{"compound": "clean Cu(111)", "system": "Mo atom (bonded to 5 Cl, and to 3 Cu of the surface) of intact adsorbed MoCl5, coverage 1.14 per nm²", "method": "r2SCAN on r2SCAN+rVV10 geometries", "remark": "may include a change of magnetic state", "Q_Bader of Mo (final state, incl. core-hole charge) [e]": 1.21, "m_spin at the Mo site (core hole present) [μ_B]": -1.87, "extra electrons in the adsorbate's Bader volumes with the core hole relative to the ground state (overestimate of charge transfer)": 1.05}
{"compound": "amorphous HfO2 surface with an OH density of 6.7 nm⁻²", "system": "HfI4 adsorbed on a full inhibitor layer of butanethiol (bound by BuSH + OH* → C4H9S* + H2O; 3.3 per nm²), less one molecule per cell,, 1.19 nm² cell", "method": "r2SCAN+rVV10", "remark": "not checked against measurements; one patch of a glass that a learned potential made", "adsorption energy for molecular (undissociated) adsorption, negative if favorable [eV]": -1.59}
{"compound": "α-quartz germanium dioxide", "system": "F_O–V_Ge pair, in its lowest form at each charge", "method": "r²SCAN", "remark": "the supercell may bias an open shell's anisotropy; not checked against measurements", "dE_f/dε for biaxial strain in the (001) plane, tension positive, q = 0 [meV/%]": 75, "strain derivative of the defect formation energy for uniaxial stress along [100] (tensile strain positive), charge state 0, minimum over defect orientations [meV/%]": -23, "rate of change of the formation energy with uniaxial-stress tensile strain along [100], q = 0, highest value over orientations [meV/%]": 108}
{"compound": "bare Mo(110)", "system": "reaction MoOCl4 → MoOCl3* + Cl* at a full inhibitor layer of trimethoxy(propyl)silane (bound by Si(nPr)(OMe)3 → SiC5H13O2* + CH2O* + ½ H2; 2.0 per nm²), 1.54 nm² cell, gas at 10 Pa", "method": "transition-state theory on r2SCAN+rVV10", "remark": "not checked against measurements; an unconfirmed saddle; the inhibitors move aside, over an unknown barrier; with estimated vibrations", "Arrhenius activation energy referenced to the adsorbed state at 400 °C [eV]": 0.24, "log10 of the first-order pre-exponential factor for reaction of the adsorbed species in s⁻¹ at 400 °C": 13.2, "log10 k_fwd (k_fwd in s⁻¹, adsorbed reactant) at 400 °C": 11.4, "log10(k_−1/s⁻¹) for the reverse step at 400 °C": 11.1, "log10 of the forward rate per site in s⁻¹ at 400 °C, ignoring the reverse reaction": 4.1}
{"compound": "gas-phase dissociative electron attachment e⁻ + nPrCHO → CH3CH2CHCHO + H⁻", "system": "parent molecule: butanal", "method": "ωB97M-V//ωB97X-D3(BJ)", "remark": "not checked against measurements", "0 K thermochemical limit for the reaction [eV]": 3.02}
{"compound": "reaction Ru(C2H5)Cp(CO)2* → RuCp(CO)2* + C2H5* on Ru(0001) precovered with 7.5 H per nm²", "system": "1.59 nm² cell", "method": "harmonic transition-state theory on optB88-vdW//rev-vdW-DF2", "remark": "the same calculation in rev-vdW-DF2 missed its lab check on clean surfaces' barriers; may be too fast, as any rise to the separated fragments isn't counted", "log10 of the forward rate constant in s⁻¹ at 200 °C": 6.9, "log10 of the forward rate constant in s⁻¹ at 300 °C": 8.0, "log10 of the forward rate constant in s⁻¹ at 400 °C": 8.7, "decadic logarithm of the reactive sticking coefficient at 300 °C in the absence of blocking by the layer": 0.0}
{"compound": "monoclinic zirconia", "space_group": "P21/c, No. 14", "system": "O_i, charge -2, atom: Zr with 8 O at 2.06 to 2.39 Å, 2.1 Å from the defect", "method": "PBEsol ΔSCF on r2SCAN geometries", "remark": "such values missed their lab check, which had only other elements", "binding-energy shift of the Zr 3d photoemission peak from its position in the defect-free material [eV]": -0.58}
{"compound": "a 6-atom Cu cluster on α-cristobalite SiO2(101) with 4.9 single silanols per nm²", "system": "lowest form found, unreacted with the surface", "method": "PBEsol", "remark": "the same calculation in r2SCAN+rVV10 missed its lab check; may include a change of the surface itself; a cluster changed between flat and heaped in this method; the flat form isn't level", "dissociation energy for loss of one atom as an isolated adatom [eV]": 2.85}
{"compound": "β-Si3N4(0001) with 6.0 NH2 per nm² and 6.0 NH per nm², after exchanging 0.7 NH2 per nm² for Cl", "system": "1.50 nm² cell", "method": "r2SCAN+rVV10", "initial-state mean Bader charge of the surface silicon atoms that go on to bond 1 added Cl [e]": 3.22, "mean Bader charge of surface Si bonded to 1 added Cl, after modification [e]": 3.17, "dbb(Si–N), mean over intact back bonds, before modification, surface Si bonded to 1 added Cl [angstrom]": 1.723, "mean interatomic distance along intact Si–N back bonds in the modified surface, for surface Si binding 1 added Cl [angstrom]": 1.708}
{"compound": "β-ZrF4(-111)", "system": "reaction Zr* + 4 F* + 3 CH4(g) → Zr vacancy + ZrF(CH3)3(g) + 3 HF(g) at a top Zr atom (originally bonded to 6 F), 1.80 nm² cell", "method": "RPBE//r2SCAN+rVV10", "remark": "r2SCAN+rVV10 missed its lab check on which materials etch", "overall reaction energy per atom removed [eV]": 7.77}
{"compound": "GaN", "space_group": "P63mc", "system": "Sn on N's site at the extrinsic stacking fault on (0001), charge -1", "method": "PBEsol on r2SCAN geometries", "remark": "not checked against measurements", "dopant segregation energy at the site closest to the fault plane, taken from the side of the polar fault with the lower dopant energy, negative values meaning segregation is favored [eV]": -0.007}
{"compound": "a (001) superlattice of rock-salt MgO and BeO", "system": "5 and 1 cation planes in turn, stress-free, space group P21, pseudocubic axes a ≤ b", "method": "PBEsol", "remark": "not checked against measurements; functionals give different space groups", "a-axis lattice constant [angstrom]": 4.226, "lattice parameter b [angstrom]": 4.232, "c lattice parameter [angstrom]": 4.080, "volume per formula unit [Å^3]": 18.24, "max(abs(α − 90°), abs(β − 90°), abs(γ − 90°)) [°]": 0.4}
{"compound": "an isolated pair of neutral Co and Cd atoms", "system": "lowest electronic state found, the interaction energy over the bare nuclei's repulsion", "method": "scalar-relativistic r2SCAN", "remark": "not checked against measurements; r2SCAN's free Co atom has a configuration that isn't the lowest in CCSD(T)", "screening function at an interatomic distance of 1.6 Å": 0.000903, "screening function at an interatomic distance of 1.8 Å": 0.000365, "screening function at an interatomic distance of 2 Å": 9.59e-05, "screening function at an interatomic distance of 2.2 Å": -3.24e-05, "screening function at an interatomic distance of 2.4 Å": -8.51e-05}
{"compound": "HCl on an isolated monolayer of MoSe2", "system": "coverage 0.66 per nm², intact", "method": "r2SCAN+rVV10", "shortest hydrogen bond donated by the adsorbate's Cl-H group, H···Se distance [angstrom]": 2.54, "largest change in Cl-H bond length on adsorption [angstrom]": 0.011}
{"compound": "isolated system of one neutral niobium atom and one neutral thallium atom", "system": "lowest electronic state found, spin-unrestricted", "method": "scalar-relativistic CCSD(T)", "remark": "unlike r2SCAN's", "twice the total spin projection (2S_z) at 1 Å": 0.00}
{"compound": "gas-phase reaction ZnFCl → ZnF + Cl", "method": "a collision-limit estimate on ωB97M-V//PBE0-D3(BJ)", "remark": "not checked against measurements", "log₁₀ of the upper-bound high-pressure-limit rate coefficient in s⁻¹ at 200 °C": -30.7, "log₁₀ of the upper-bound high-pressure-limit rate coefficient in s⁻¹ at 300 °C": -22.5, "log₁₀ of the upper-bound high-pressure-limit rate coefficient in s⁻¹ at 400 °C": -16.7}